First-principles data

[transition-state theory on rev-vdW-DF2//r2SCAN+rVV10] amorphous SiO2 with 4.1 OH per nm², reaction O-H* + LaCp3 → O-La(C5H5)2* + CpH (LaCp3 = tris(cyclopentadienyl)lanthanum) at a full inhibitor layer of (dimethylamino)trimethylsilane (bound by SiMe3(NMe2) + H* → SiC3H9* + C2H7N; 2.8 per nm²), 1.45 nm² cell, gas at 10 Pa (remark: not checked against measurements; a spectator ligand has slipped on or left its metal; one patch of a glass that a learned potential made; the slab has a lower form; with estimated vibrations): common logarithm of the forward reaction rate coefficient (per second, from the adsorbed state) at 250 °C = -15.4
[transition-state theory on r2SCAN+rVV10] bare molybdenum(110), reaction C7H15F3NSi* → CH2* + C6H13F3NSi* at a full inhibitor layer of (dimethylamino)dimethyl(3,3,3-trifluoropropyl)silane (bound by SiMe2(C2H4CF3)(NMe2) → SiC7H15NF3* + ½ H2; 2.0 per nm²), cell footprint 1.54 nm² (remark: this method missed its lab check on layers' densities and losses; faster ways of decomposing weren't searched; the product can fall back, so it assumes a further step that takes 1 s; the products may lie far above their lowest places; the reference surface relaxed to a lower form; with estimated vibrations): log10 of the net rate per site in s⁻¹ at 150 °C, ignoring competing reactions = 4.4, log10 of the net rate per site in s⁻¹ at 250 °C, ignoring competing reactions = 3.5, log10 of the net rate per site in s⁻¹ at 350 °C, ignoring competing reactions = 2.8, log10 of the net rate per site in s⁻¹ at 450 °C, ignoring competing reactions = 2.4
[rev-vdW-DF2//r2SCAN+rVV10] Ge(100)-2×1:H, with a single H on every dimer atom, SiCl4 adsorbed, cell footprint 1.28 nm² (remark: not checked against measurements): adsorption energy of the intact molecule, negative when bound = -0.29 eV
[RPBE//r2SCAN+rVV10] bare TiN(100), reaction Cu(dmap)2 → C10H23CuN2O2* + H* (by C-H scission, with the H going to the surface's N; Cu(dmap)2 = bis(1-dimethylamino-2-propoxo)copper), 1.78 nm² cell (remark: not checked against measurements): reaction energy to the adsorbed products, relative to the separated reactants = 0.33 eV
[r2SCAN+rVV10] bare tungsten(110), full inhibitor layer of aniline (bound by aniline → C6H6N* + ½ H2), grafting density 2.7 molecules/nm², 1.48 nm² simulation cell: vacuum level relative to the Fermi level, E_vac − E_F = 3.13 eV
[ωB97M-V//r2SCAN+rVV10] a-Al2O3 (7.2 OH/nm²), reaction C8H11O2Si* + H* → C6H6 + C2H6O2Si* at a full inhibitor layer of trimethoxy(phenyl)silane (bound by SiPh(OMe)3 + H* → SiC8H11O2* + CH4O; 1.8 per nm²), cell footprint 1.11 nm² (remark: r2SCAN+rVV10 missed its lab check on layers' densities and losses; one patch of a glass that a learned potential made; the gaseous product is hardly bound there; the slab has a lower form): reaction energy with products adsorbed = 1.39 eV
[transition-state theory on optB88-vdW//r2SCAN+rVV10] hydroxylated monoclinic HfO2(-111), with 2.3 terminal OH and 2.3 bridging OH per nm², HfCl4 adsorbed on a full inhibitor layer of aniline (bound by aniline + OH* → C6H6N* + H2O; 4.6 per nm²), less one molecule per cell,, 1.31 nm² cell (remark: not checked against measurements; with estimated vibrations): k_B T² d ln k_des/dT for molecular desorption at 250 °C = 0.67 eV, log10 of the first-order rate constant for molecular desorption in s⁻¹ at 150 °C = 10.5, log10 of the first-order rate constant for molecular desorption in s⁻¹ at 250 °C = 12.0, log10 of the first-order rate constant for molecular desorption in s⁻¹ at 350 °C = 13.0
[transition-state theory on rev-vdW-DF2//r2SCAN+rVV10] bare ruthenium(0001), tetrakis(tert-butoxo)hafnium adsorbed on a full inhibitor layer of (dimethylamino)trimethylsilane (bound by SiMe3(NMe2) → SiC5H14N* + ½ H2; 1.9 per nm²), surface cell area 1.57 nm², p = 10 Pa (remark: not checked against measurements; with estimated vibrations): log10(θ) at adsorption-desorption equilibrium for the intact molecule, 250 °C, reactions ignored = -11.8
[transition-state theory on r2SCAN+rVV10] distorted cubic TaN(100), bare, reaction BuSH → SBu* + H* (by S-H scission, on the surface's metal atoms; BuSH = butanethiol), surface cell area 1.54 nm², p = 10 Pa (remark: this method missed its lab check on sticking probabilities; a structure isn't fully relaxed; its electronic state is in doubt; the ideal slab's distortion is peculiar to this cell): log k_b (base 10, backward reaction, s⁻¹) at 250 °C = -1.0
[transition-state theory on rev-vdW-DF2//r2SCAN+rVV10 (no better than guessing on published processes)] bare Ru(0001) versus amorphous HfO2 with 6.7 OH per nm², initial uptake of tris(acetylacetonato)ruthenium with no inhibitor, precursor at 10 Pa (remark: this method missed its lab check on sticking probabilities; first steps on ideal surfaces, not a film's selectivity; one patch of a glass that a learned potential made; this approach missed its lab check on selectivity; uptake on Ru(0001) may be too high): log10 of the relative uptake rate on Ru(0001) versus HfO2 at 150 °C = 10.6, log10 of the relative uptake rate on Ru(0001) versus HfO2 at 250 °C = 10.1, log10 of the relative uptake rate on Ru(0001) versus HfO2 at 350 °C = 9.8
[r2SCAN+rVV10] amorphous MoO3 with 4.1 OH per nm² (a model of molybdenum's native oxide), carrying the product of O-H* + Ru(tmm)(CO)3 → O-Ru(CO)3(tmm·H)*, reaction Ru(CO)3(tmm·H)* + H2 → RuH(CO)3(tmm·H)* + H* (with that H on an atom that held the fragment), cell footprint 1.46 nm² (remark: not checked against measurements; a lower path may exist; one patch of a glass that a learned potential made; the path was followed in a higher electronic state): activation barrier relative to the adsorbed state = 1.93 eV, apparent activation energy relative to the separated reactants = 1.69 eV
[transition-state theory on ωB97M-V//r2SCAN+rVV10] amorphous TiO2 (4.1 OH per nm²) after chemisorption of MoO2(acac)2 as O-MoO2(acac)* at O-H* sites with release of acetylacetone (Hacac), reaction MoO2(acac)* + H2 → MoHO2* + Hacac, surface cell area 1.46 nm², p = 10 Pa (remark: not checked against measurements; one patch of a glass that a learned potential made; the precursor's own reaction is doubtful): k_B T² d ln k_des/dT for the gaseous product at 250 °C = 1.21 eV, lg(k_des/s⁻¹) for gaseous product desorption, T = 250 °C = 6.5
[transition-state theory on optB88-vdW//r2SCAN+rVV10] bare copper(100), tetrakis(dimethylamido)hafnium adsorbed on a full inhibitor layer of aniline (bound by aniline → C6H6N* + ½ H2; 3.9 per nm²), surface cell area 1.01 nm², p = 10 Pa (remark: not checked against measurements; with estimated vibrations): log10(θ) at adsorption-desorption equilibrium for the intact molecule, 250 °C, reactions ignored = -6.1
[transition-state theory on r2SCAN+rVV10] native cobalt oxide, modelled as wurtzite CoO(0001) with 5.7 bridging OH/nm², reaction O-[C3H9Si]* + HfCl4 → O-HfCl3* + [C3H9Si]Cl at a full inhibitor layer of (dimethylamino)trimethylsilane (bound by SiMe3(NMe2) + H* → SiC3H9* + C2H7N; 2.8 per nm²), less one molecule per cell,, surface cell area 1.40 nm², p = 10 Pa (remark: not checked against measurements; a higher saddle may lie on the way; from a constrained structure, not a true saddle; with estimated vibrations): base-10 logarithm of the Arrhenius A factor for reaction from the adsorbed precursor state in s⁻¹ at 250 °C = 13.1, common logarithm of the forward reaction rate coefficient (per second, from the adsorbed state) at 250 °C = -9.9
[ωB97M-V//r2SCAN+rVV10] (0001)-oriented β-Si3N4 surface exposing 6.0 Si-H sites/nm² and 6.0 NH sites/nm², bis(cyclopentadienyl)ruthenium adsorbed, cell footprint 1.50 nm² (remark: not checked against measurements): adsorption energy of the intact molecule, negative when bound = -0.75 eV
[transition-state theory on rev-vdW-DF2//r2SCAN+rVV10] disordered RuO2/Ru(0001) with 3.8 OH nm⁻², a stand-in for ruthenium's native oxide, tetrakis(dimethylamido)hafnium adsorbed on a full inhibitor layer of acetylacetone (enol) (bound by Hacac + OH* → C5H7O2* + H2O; 2.5 per nm²), less one molecule per cell,, cell footprint 1.57 nm² (remark: not checked against measurements; its electronic state is in doubt; one patch of a glass that a learned potential made; with estimated vibrations): k_B T² d ln k_des/dT for molecular desorption at 250 °C = 1.21 eV, log10 of the first-order rate constant for molecular desorption in s⁻¹ at 150 °C = 4.7, log10 of the first-order rate constant for molecular desorption in s⁻¹ at 250 °C = 7.4, log10 of the first-order rate constant for molecular desorption in s⁻¹ at 350 °C = 9.3
[transition-state theory on optB88-vdW//r2SCAN+rVV10] bare rhodium(111), reaction [C6H5N]H* + Hf(NMe2)4 → [C6H5N]Hf(NMe2)3* + HNMe2 (Hf(NMe2)4 = tetrakis(dimethylamido)hafnium) at a full inhibitor layer of aniline (bound by aniline → C6H6N* + ½ H2; 3.0 per nm²), surface cell area 0.99 nm², p = 10 Pa (remark: not checked against measurements; its electronic state is in doubt; r2SCAN+rVV10's magnetism here may be an artefact; with estimated vibrations): activation energy for reaction out of the adsorbed state from the Arrhenius equation at 250 °C = 0.52 eV, common logarithm of the forward reaction rate coefficient (per second, from the adsorbed state) at 250 °C = 3.5, log k_b (base 10, backward reaction, s⁻¹) at 250 °C = 6.1, k_B T² d ln k_des/dT for the gaseous product at 250 °C = 0.79 eV, lg(k_des/s⁻¹) for gaseous product desorption, T = 250 °C = 10.7, log10 of the reaction probability per impingement at T = 250 °C = -3.9
[transition-state theory on rev-vdW-DF2//r2SCAN+rVV10] Si(100)-2×1:H, with a single H on every dimer atom, reaction Hf(MeCp)2Me(OMe) → Hf(MeCp)2(OMe)* + Me* (opening one of the surface's Si-Si bonds; Hf(MeCp)2Me(OMe) = methoxo(methyl)bis(methylcyclopentadienyl)hafnium), surface cell area 1.18 nm², p = 10 Pa (remark: this method missed its lab check on sticking probabilities; from a constrained structure, not a true saddle; with estimated vibrations): common logarithm of the forward reaction rate coefficient (per second, from the adsorbed state) at 250 °C = -1.6